DFT results

crystal	case	functional	remark	transition state energy with respect to the isolated reactants [eV]	ΔE‡_rev [eV]
OH-terminated α-cristobalite SiO2(101), 4.9 single SiOH/nm²	reaction O-Zr(NMe2)3* + O3 → O-Zr(NMe2)2(NMeCH2-OOOH)* (oxidant's insertion; following O-H* + Zr(NMe2)4 → O-Zr(NMe2)3* + HNMe2; the grafted Zr is bonded to one O and one OH of the surface), surface supercell of 1.63 nm²	r2SCAN+rVV10	not checked against measurements; a higher saddle may lie on the way; a lower path may exist; a spin crossing wasn't calculated; one determinant describes ozone poorly; other bonds change too; the starting surface has a lower form	-0.84	1.78